Computed values

- monoclinic hafnium dioxide, Al_Hf–H_i center, charge +1, spin 1/2, about C1 symmetry, nucleus: Hf with 7 O at 2.01 to 2.29 Å, 2.13 Å from the atom with the most spin: DD-PBE0 on HSE06 geometries (remark: a lower, rearranged state exists; the isotropic part lacks core polarization) A_iso(¹⁷⁷Hf) -20.8 MHz, dipolar ¹⁷⁷Hf hyperfine coupling constant T (A∥ = a_iso + 2T) -0.71 MHz